Simulation summary

gaseous Hf(NMe2)3(OSiH3)⁺, doublet, cation of: tris(dimethylamido)(siloxo)hafnium
functional: ωB97X-D3(BJ)
highest Hirshfeld fragment spin population among the dimethylamido ligands: 0.90
Hirshfeld spin population on the siloxo ligand: 0.00